Rh(CH2CHCH2)(ads) on (Al,Rh)-terminated RhAl(110) with preadsorbed Al (11.9 nm⁻²) (lateral cell area: 1.01 nm²) was studied in r2SCAN+rVV10//rev-vdW-DF2 (remark: the same calculation in rev-vdW-DF2 missed its lab check on clean surfaces), where its reaction energy of formation from solid rhodium, gaseous CH4 and gaseous H2 equals 0.79 eV.
Si2H6(ads) → SiH3SiH2(ads) + H(ads) on Si-terminated CoSi2(111) at an EtCp precoverage of 3.4 nm⁻² (lateral cell area: 1.49 nm²) was studied in rev-vdW-DF2 (remark: the layer has a lower arrangement that the search missed; the barrier may be too high, as the path starts above the reactants' lowest state; a lower path may have been missed), where its stretched Si-H bond length in the TS geometry (bond breaking) equals 1.92 Å, its magnitude of the TS imaginary frequency with the slab atoms held fixed equals 1118 cm-1, its q_Bader(ads) at the TS equals -0.29 e and its ZPE difference between transition state and initial state equals -0.09 eV.
Within PBEsol on HSE06 geometries, La-site Sn (SnLa) in hexagonal lanthanum oxide [P-3m1, trigonal] (charge 0, spin 1/2, about C3v symmetry, nucleus: O with 5 La at 2.42 to 2.83 Å, 3.21 Å from the atom with the most spin, mean of 3 alike) (remark: this charge is never the stable one) is found to have a ¹⁷O A_iso of -10.6 MHz, a ¹⁷O anisotropic HFCC A_aniso (A∥ = A_iso + 2A_aniso) of -4.43 MHz, a ¹⁷O quadrupole coupling constant of 0.87 MHz and a Voronoi spin population of the atom of 0.039 electrons.
Within PBE0-D3(BJ)/SMD//B3LYP-D4, the hydrolytic splitting of the Ge–Ge bond of the Ge model cluster GeH2(OH)-GeH3 in water with the help of NH3 (with 3 extra explicit water molecules and 1 M etchant, via an associative route) (remark: this method missed its lab check; in ωB97M-V/SMD it lies below a neighboring minimum, so is no barrier from that side) is found to have a relative Gibbs energy of TS1 (Ge-O bond forming and H transfer, 25 °C, separated reactants taken as zero) of 44.7 kJ/mol.
Within DFT-PBEsol, In3 supported on 4H-SiC(0001) with one H bonded to every surface Si atom (most stable cluster geometry obtained, surface reaction not included) (remark: the same calculation in r2SCAN+rVV10 missed its lab check) is found to have a −E_form per atom of the adsorbed cluster, relative to isolated adatoms (positive = stable) of 0.70 eV, a dissociation energy for loss of one atom as an isolated adatom of 1.13 eV and a mean adsorption energy per atom relative to free atoms (positive = exothermic) of 1.19 eV.
Within r2SCAN-D4/SMD//B3LYP-D4, the aqueous cleavage of the Si-N bond of SiCl(OH)2-NHSiH3 (a cluster model of nitride with leftover Cl) by water (helped by NH3) (with 3 extra explicit water molecules and 1 M etchant, via an associative route) (remark: this method missed its lab check; ωB97M-V's Si-N barriers are far below those from measured etch rates) is found to have a Gibbs free energy barrier at 25 °C (largest rise from the reactants or any preceding minimum) of 45.8 kJ/mol and a log10(k_Eyring/s⁻¹) per bond at 25 °C with 1 mol/L etchant of 4.8.
Within ωB97M-V//PBE0-D3(BJ), the gas-phase reaction Pt(CO)3(PF3) → Pt(CO)2(PF3) + CO (remark: not checked against measurements) is found to have a G(products) − G(reactants) at 298 K and 1 bar of 12 kJ/mol, a G(products) − G(reactants) at 500 K and 1 bar of -22 kJ/mol and a G(products) − G(reactants) at 700 K and 1 bar of -56 kJ/mol.
a C adatom dangling bond above a second-layer C, backed by three Si, near the SiO2/4H-SiC interface on the polar faces (0.5 Å into the amorphous SiO2 from interface 1, the Si face, (0001), of 4H-SiC against SiO2, total charge 0, reaction: C• + HF → C-F + H) was studied in LC-ωPBE (remark: one path at one site in one model; a route with other bond changes is lower; the released atom ends up bonded, not free; an end point may not be fully relaxed; more than one step, with one saddle converged; not checked against measurements), where its ETS relative to neutral DB + HF(g) equals 1.63 eV.
the MoSi2(112) surface reaction MoO2Cl2* → MoO2Cl* + Cl* (tetragonal structure, Si-terminated slab, 4.8 at./nm² of preadsorbed Cl) (lateral cell area: 1.24 nm²) was studied in harmonic transition-state theory on RPBE//rev-vdW-DF2 (remark: the surface itself rearranges; the layer rearranges into a higher form than its reference, and a lower one may exist; no saddle, as the path falls straight to the products; may be too fast, as any rise to the separated fragments isn't counted), where its log₁₀ of the reaction probability per gas-surface collision at 300 °C, without blocking by the layer equals -9.2.
MoBr3 on the Si-terminated (110) surface of Mo5Si3 was studied in rev-vdW-DF2 (remark: this method missed its lab check on binding energies), where its harmonic free energy of adsorption at 10 Pa and 200 °C equals -3.77 eV, its harmonic free energy of adsorption at 10 Pa and 300 °C equals -3.47 eV and its harmonic free energy of adsorption at 10 Pa and 400 °C equals -3.17 eV.
Within r2SCAN+rVV10, InP (110) surface, bare before adsorption, with 1.4 × 10¹⁴ Br atoms/cm² adsorbed (A = 1.47 nm² per surface cell) (remark: this method missed its lab check on level shifts) is found to have a vacuum level offset between the modified and unmodified surfaces (modified minus unmodified), referenced to the bulk-like region of the slab of 0.38 eV.
C on O's site next to W on Hf's site in HfZrO4 [Pc] (an ordered alloy, in its lowest form at each charge) was studied in DFT-r2SCAN (remark: the supercell may bias an open shell's anisotropy; not checked against measurements), where its lowest eigenvalue of the elastic dipole tensor in charge state -1, with the Fermi level at the VBM (positive for lattice expansion) equals 1.2 eV, its intermediate principal value of the elastic dipole tensor (positive = expansive) for charge state -1, Fermi level at the VBM equals 5.8 eV and its largest principal value of the elastic dipole tensor in charge state -1 with the Fermi level at the VBM (positive for lattice expansion) equals 9.7 eV.
Within HSE06 on r2SCAN geometries, an O atom (bonded to 2 In and 1 Zn; 2.76 Å from the defect) at interstitial H (charge +1; as a hydroxyl; nearest metals Zn at 2.4 Å, Zn at 2.5 Å, Zn at 2.6 Å, In at 2.7 Å and Zn at 3.0 Å) in amorphous ternary oxide containing indium and zinc in a mole ratio of 1 to 2 (remark: such values missed their lab check; a learned potential made the glass) is found to have a ¹⁷O quadrupole coupling constant (C_Q) of 4.66 MHz.
the aqueous equilibrium [Pt(H2O)4]²⁺ + I⁻ ⇌ [PtI(H2O)3]⁺ + H2O was studied in DLPNO-CCSD(T)/CBS//B3LYP-D4 plus ωB97M-V/SMD solvation with no outer waters (remark: the same calculation in ωB97M-V/SMD missed its lab check; the method's mean absolute error on like measurements is 9.5 log units), where its log K for binding at 25 °C equals 17.3.
Within r2SCAN+rVV10//rev-vdW-DF2, the reaction Si3H8* → SiH3SiH2SiH2* + H* on Si-terminated C54-TiSi2(111) precovered with 5.9 I per nm² (1.36 nm² cell) (remark: the same calculation in rev-vdW-DF2 missed its lab check on clean surfaces' barriers; it may split as it lands; the layer has a lower arrangement that the search missed; the layer rearranges into a higher form than its reference, and a lower one may exist) is found to have a forward barrier Ea,fwd, referenced to the adsorbed reactant of 0.65 eV.
Within DFT-r2SCAN, InSb (F-43m) with Sc replacing 3.12% of the In atoms (4.5×10²⁰ cm⁻³) (without spin-orbit coupling, r2SCAN+rVV10 cell size and shape kept as before doping, periodically spaced neutral dopants) (remark: not checked against measurements) is found to have a shift of the valence band maximum on doping, referenced to the host atomic cores of -0.077 eV, a Bloch spectral weight of the VB edge of 94 %, a Sc-projected weight of the valence-band edge of 3.5 %, a conduction-band shift ΔEc relative to the undoped crystal, aligned at the host cores of 0.090 eV, a conduction-band-edge spectral weight after doping of 93 % and a scandium character of the conduction band edge of 0.3 %.
Within LAK on r2SCAN geometries, AlN (P63mc) with Ge on 6.25% of the Al sites (3.0×10²¹ cm⁻³) (periodic array of neutral dopants, at the undoped r2SCAN lattice, no spin-orbit coupling) (remark: not checked against measurements) is found to have a calculated undoped host band gap of 5.365 eV.
Within RPBE ΔSCF on r2SCAN+rVV10 geometries, a surface Pt atom (bonded to H and 9 Pt, and to Si of the adsorbate; 0.2 Å above the adsorbate-free surface's top heavy atom; one of 2 alike) beside reacted SiH2Cl2 (split into Cl2Si (on Pt) and 2 × H (on Pt)) on bare Pt(111) (coverage 0.94 per nm²) (remark: its lab check passed, but had no case like this; other products may be lower) is found to have a Pt 4f7/2 core-level binding energy relative to EF (calibrated against one experimental peak) of 71.63 eV and a XPS chemical shift of Pt 4f7/2 from the substrate component of 0.57 eV.
Within r2SCAN+rVV10, the reaction Si-O + H2S → Si-SH + H-O of one molecule with one Si-O bond in amorphous organosilica (SiCOH) with a quarter of its siloxane linkages replaced by Si-CH2-Si (represented by Si32C16O48H32) (once the molecule has reacted with one 1.64 Å bond chosen for a low TS, where the attacked Si had bonds to 3 O and 1 C, and the leaving O to 2 Si with a bond angle of 135°) (remark: the glass is a bond-switching model) is found to have a d(Si–O) between the attacked and leaving atoms of 3.91 Å, a d(Si–S) between the attacked atom and the S from the molecule of 2.16 Å, a distance between the S of the molecule and the transferred H of 2.21 Å and an O(leaving)–H(transferred) distance of 0.97 Å.
The Si-Al pair (SiGe–AlGe) in alpha-quartz germanium dioxide (charge 0, spin 1/2, about C1 symmetry, nucleus: Al with 4 O at 1.70 to 1.87 Å, part of the defect, 1.87 Å from the atom with the most spin) was studied in DFT-HSE06 (remark: HSE06, which gave the structure, may spread the hole too far; the isotropic part lacks core polarization), where its smallest-magnitude principal value of the ²⁷Al hyperfine tensor equals -21.7 MHz, its ²⁷Al principal hyperfine constant Aii (middle in magnitude) equals -24.3 MHz and its principal ²⁷Al hyperfine coupling of largest magnitude equals -24.7 MHz.
Within LAK on r2SCAN geometries, a Ga atom (bonded to 6 O at 1.91 to 2.26 Å) in a-InGaZnO (In:Ga:Zn = 1:4:1) (melt-quench model no. 4, without defects) (remark: such values missed their lab check; a learned potential made the glass) is found to have a ⁷¹Ga quadrupole coupling constant (C_Q) of 16.7 MHz.
The vacancy-F pair (VZn–FO) in zinc oxide (ZnO) (net magnetization 2 μB (q = +1), 1 μB (q = 0)) was studied in DFT-r2SCAN (remark: one charge would lose its carrier to a band; depends on the cell's size; this method missed its lab check), where its charge-state transition level (1+/0) referenced to the VBM equals -0.13 eV and its charge-state transition level (1+/0) under the CBM equals 1.39 eV.
Within DFT-r2SCAN, the Ti-Mg pair (TiHf–MgHf) in ferroelectric orthorhombic hafnium oxide (ground-state structure at each charge state q) (remark: the pair may not be bound; not checked against measurements) is found to have a charge-state -3 relaxation volume, Fermi level pinned to the valence band edge of 3.5 Å³ and a trace of the relaxation volume tensor for q = -3, EF at the CBM of -1.9 Å³.
Within r2SCAN molecular dynamics, the recoil ejection of GaH from the surface of GaN(0001), with H on three in four of the top Ga atoms (kick along the outward normal to the group GaH as a whole, which has 3 Ga-N bonds to the surface and whose Ga lies 1.55 Å below the highest atom, 1.05 nm² cell at 0 K, one trajectory after a recoil of 9.915 eV) is found to have a largest force drawing GaH back toward the surface of 5.79 eV/Å, a Δz of GaH at F_max of 1.11 Å, an ejection angle from the surface normal as the GaH clears the surface of 5 deg, a tangential translational energy of the GaH fragment as it breaks free of the surface of 0.00 eV, a rotational and vibrational kinetic energy of GaH on leaving the surface of 0.02 eV and a slab KE as the GaH fragment clears the surface of 1.12 eV.
Within transition-state theory on HSE06-D3(BJ) on r2SCAN+rVV10 geometries, one N atom on free-standing graphene with one O_4V_2 centre (a divacancy whose 4 rim atoms are O) (remark: not checked against measurements; bonds of the sheet break open; rough, by a factor of ten or more; no tunnelling) is found to have a log10 of the jump frequency in s⁻¹ from the landing site over the through-membrane barrier at 25 °C of -22.5 and a log10 of the jump frequency in s⁻¹ from the landing site over the through-membrane barrier at 400 °C of -2.6.
Ru on Cd's site in zinc-blende CdTe [F-43m] (net spin 1 μB at charge +1 and 2 μB at charge 0, in a metastable form at charge 0) was studied in HISS (remark: a lower electronic state was found; from an extrapolated curve; such barriers missed their lab check, and real ones can be far lower), where its classical electron-capture energy barrier from the crossing of the configuration-coordinate curves, initial charge +1 equals 1.09 eV and its classical hole-capture energy barrier from the crossing of the configuration-coordinate curves, initial charge 0 equals 0.01 eV.
Within LAK on r2SCAN geometries, an O atom (bonded to 2 Ga and 1 Zn; 2.77 Å from the defect) at an O vacancy with one H 2.4 Å away (charge -1; as H on metal; the missing O was bonded to 3 Ga; the metals nearest to the vacant site are Ga at 1.5 Å, Ga at 1.7 Å, Ga at 2.1 Å, Ga at 3.1 Å and Zn at 3.4 Å) in amorphous ternary oxide containing gallium and zinc in a mole ratio of 5 to 1 (remark: such values missed their lab check; a learned potential made the glass; metals trap two of the electrons) is found to have a ¹⁷O quadrupole coupling constant (C_Q) of 5.04 MHz.
Within DFT-r2SCAN, an O atom (bonded to 2 In and 2 Zn; 3.96 Å from the defect) at an O vacancy (charge +2; the missing O was bonded to 1 Ga and 2 Zn; nearest metals Zn at 2.4 Å, Zn at 2.5 Å, Ga at 3.0 Å, Zn at 3.1 Å and Ga at 3.3 Å) in a-InGaZnO (In:Ga:Zn = 1:1:2) (remark: not checked against measurements; a learned potential made the glass; without the cell's charged background, about 0.2 eV higher per unit of positive charge; with the core hole its sign may differ) is found to have an initial-state O 1s binding energy relative to the average for oxygen in the defect-free film of -0.25 eV and an initial-state contribution to the O 1s binding energy shift, referenced to the same atom with no defect present of -0.10 eV.
one Li atom adsorbed on a freestanding 1H-MoS2 monolayer bearing one upper-surface V_S, at 6% biaxial tension (as adsorbed, bottom-side approach) was studied in r2SCAN+rVV10 (remark: this method missed its lab check), where its Δz from the sheet mid-plane (positive upward) equals -2.90 Å.
Re_6 cluster on α-cristobalite SiO2(101) with 4.9 single silanols per nm² (most stable cluster geometry obtained, surface reaction not included) was studied in rev-vdW-DF2 (remark: the same calculation in r2SCAN+rVV10 missed its lab check; may include a change of the surface itself; rests on an intact structure that is metastable against reacting with the surface; a cluster reacted with the surface in this method), where its −E_form per atom of the adsorbed cluster, relative to isolated adatoms (positive = stable) equals 4.54 eV, its dissociation energy for loss of one atom as an isolated adatom equals 7.71 eV, its energy per atom relative to the bulk metal equals 3.28 eV, its mean adsorption energy per atom relative to free atoms (positive = exothermic) equals 4.81 eV, its fragmentation energy into adsorbed clusters of 4 and 2 atoms equals 8.00 eV and its fragmentation energy into adsorbed clusters of 3 and 3 atoms equals 9.35 eV.
Within HISS, Al-site P (PAl) in aluminum nitride (AlN) (net magnetization 0 μB (q = 0), 1 μB (q = -1)) (remark: one charge is never the lowest (negative U); other motions may carry the capture; the carrier changes its orbital on the way; such barriers missed their lab check, and real ones can be far lower) is found to have a Marcus barrier for valence-band hole capture by the -1 charge state of 1.55 eV.
Within DD-r2SCAN, the Ni-N pair (Ni_{i}–N_{Si}) in silicon (Si) (net magnetization 1 μB (q = 0), 0 μB (q = -1)) (remark: such values missed their lab check) is found to have a vertical emission energy for radiative capture of an electron by the defect in charge state 0 of 0.53 eV, a vertical absorption energy for exciting an electron from the defect at charge -1 to the conduction band of 0.79 eV, an Eem for hole capture at q = -1 (vertical, if radiative) of 0.36 eV and a vertical photoionization energy for hole emission from charge state 0 of 0.62 eV.